Calculated properties

MS0 predicts that tetragonal CuO in P4_2/mmc has a calculated band gap of 0.00 eV.
DFT-HSE06 predicts that Al3GaSe6 in Cm (+1.5% biaxial strain in the (001) plane) has a calculated band gap of 3.08 eV.
DFT-HSE06 gives tetragonal BiGd4SbN4 in P4/mmm (keeping the Gd4BiSbO4 lattice) a calculated band gap of 0.00 eV.
r²SCAN+D3(BJ) gives monoclinic TaAgI6 in C2/m a calculated band gap of 0.33 eV.
DFT-PBEsol predicts that orthorhombic Pd3V in Fmmm has a calculated band gap of 0.00 eV.
r²SCAN+D3(BJ) gives orthorhombic Ge2H6O2Te in Cmcm a calculated band gap of 2.59 eV.
DFT (LDA) gives SnGeSi6 in I-4 (-1.2% biaxial strain in the (100) plane) a calculated band gap of 0.30 eV.
DFT-r2SCAN gives hexagonal CrCuO2 in P6_3/mmc (UUDD spin arrangement) a calculated band gap of 1.78 eV. As measured, CrCuO2 (R-3m) has a band gap of 3.2 eV.
DFT-HSE06 predicts that rhombohedral Cd2Pb3S3Te2 in R3m ([1-100] axis strained uniaxially by +3%) has a calculated band gap of 1.19 eV.
optPBE-vdW gives monoclinic C2H6O6 in P2_1/c (at a pressure of 6 GPa) a calculated band gap of 3.65 eV.
r²SCAN-L gives orthorhombic ordered K0.25Cs0.75I in Cmmm a calculated band gap of 4.22 eV.
MN15 predicts that monoclinic ZnCd5S2Te4 in Cm ((001) biaxial strain, ε = +3%) has a calculated band gap of 2.06 eV.
DFT-r2SCAN gives orthorhombic AgTeS2 in Pmn2_1 (at a pressure of 4 GPa) a calculated band gap of 0.00 eV.
HSEsol gives triclinic C8H6N2O2Te4 in P-1 a calculated band gap of 0.00 eV.
DFT-r2SCAN predicts that orthorhombic Au2RbPSe4 in I222 ((001) biaxial strain, ε = +0.75%) has a calculated band gap of 1.45 eV.
DFT-HSE06 predicts that SnGeS4 in P-42c (on the lattice of SnGeSe4) has a calculated band gap of 2.26 eV.